DFT results

Calculations on Ni2CuSn in Fm-3m (-2.4% uniaxial strain along [111]) with WC yield a DOS within ~0.2 eV of EF of 0.559 states/eV per atom and a mean Fermi velocity ⟨vF⟩ of 6.047 10⁵ m/s.
Calculations on LiCd2Al2 in P4/nmm (using the LiZn2Al2 cell parameters) with DFT-PBEsol yield a calculated band-gap energy of 0.00 eV.
Calculations on WTaSe3Te in P3m1 with optB86b-vdW yield an average volume per atom of 22.5 Å^3/atom.
With PET-OMat-S (machine-learned potential), we obtain for HfTi2VO8 in Cmmm ((010) in-plane biaxial strain of -0.8%) a strain-induced change in total energy of 2.531 meV atom⁻¹ and a mean biaxial stress (tension positive) of -4.684 GPa.
Calculations on Zn6GaAl3O12 in Cm (-2% uniaxial strain along [001]) with DFT (r2SCAN) yield a calculated direct band gap of 1.945 eV.
Calculations on Sn3Si3P8 in P-6 (at 2 GPa) with DFT-PBEsol yield a (V − V0)/V0 of -3.427 %.
Calculations on Ni4GeSi3 in Pm with WC yield a DOS within ~0.2 eV of EF of 0.254 states/eV per atom.
With DFT-PBE, we obtain for FeSb3 in Im-3 a total magnetic moment per atom of 0.24 μB per atom.
With PBE+D3(BJ), we obtain for AlB2As3 in P-3m1 an average volume per atom of 16.1 Å^3/atom.
Calculations on Hf3Zr2O10 in I4/mmm ((001) in-plane biaxial strain of -1.5%) with MACE-MPA-0 (machine-learned potential) yield a strain-induced change in total energy of 9.801 meV atom⁻¹ and a mean biaxial stress (tension positive) of -9.671 GPa.
Calculations on Mn2NiGaN in P4/mmm with DFT (LDA) yield a DOS within ~0.2 eV of EF of 0.588 states/eV per atom, a near-EF spin polarization of -4.65 % and a maximum local spin moment of 1.388 Bohr magnetons.
Calculations on SrCuSb in P63/mmc (+2% uniaxial strain parallel to [0001]) with revPBE yield a strain-induced change in total energy of 1.990 meV atom⁻¹ and a σ (uniaxial, tension positive) of 1.059 GPa.
With DFT-PBEsol, we obtain for CuCrOS in Pm (strained +3.6% in shear between [010] and [100]) a mean distance to the closest neighbouring atom of 2.031 Å.
Calculations on gallium monophosphide ((001) in-plane biaxial strain of +2.4%) with MACE-MPA-0 (machine-learned potential) yield a strain-induced change in total energy of 8.861 meV atom⁻¹ and a mean biaxial stress (tension positive) of 2.806 GPa.
With PET-OMat-S (machine-learned potential), we obtain for Ir2TlPb2 in P-3m1 a B0 of 96 GPa.
With DFT-PBEsol, we obtain for NbTi3Si4 in Pmmm ((001) in-plane biaxial strain of -2.4%) a DOS within ~0.2 eV of EF of 0.515 states/eV per atom, a strain-induced change in total energy of 9.360 meV atom⁻¹ and a mean biaxial stress (tension positive) of -4.363 GPa.
With DFT-PBEsol, we obtain for a two-dimensional (2D) nanosheet of tantalum(IV) telluride a workfunction of 4.49 eV.
With optB88-vdW, we obtain for WTeMo2O12 in Cm ((001) plane strained biaxially by -1.5%, remaining dimensions unchanged) a strain-induced change in total energy of 7.758 meV atom⁻¹ and a mean biaxial stress (tension positive) of -6.044 GPa.
With PET-OMat-S (machine-learned potential), we obtain for Co3PtNiSi5 in P4mm (remark: without LO-TO splitting) a highest optical phonon frequency at Γ of 353 1/cm.
With revTPSS, we obtain for Rh6AgNi in P-6m2 a total magnetic moment per atom of 0.50 μB per atom.
Calculations on TaNbP2 in Imm2 with PET-OMAD-S (machine-learned potential) yield a formation energy from the elements of -1.07 eV atom⁻¹.
Calculations on Ga4AlN5 in I-4m2 (+1.5% biaxial strain in the (100) plane, other dimensions held) with DFT-PBE yield an orientationally averaged effective hole mass (harmonic average) of 0.388 m0, a strain-induced change in total energy of 6.639 meV atom⁻¹ and a mean biaxial stress (tension positive) of 6.125 GPa.
With DFT-PBEsol, we obtain for CuSbOS in R3m a calculated band-gap energy of 0.60 eV.
Calculations on HfZr3O8 in C222 with HSE06@PBE yield a calculated direct band gap of 5.992 eV.